{"compound": "CdSnAsP", "space_group": "Ama2", "system": "C2 order with 58% unlike pairs", "method": "HSE06 hybrid DFT", "remark": "doubtful: it includes the strain energy of another functional's geometry", "relative energy E_rel (reference: I212121 ordering) [meV atom⁻¹]": 2.428}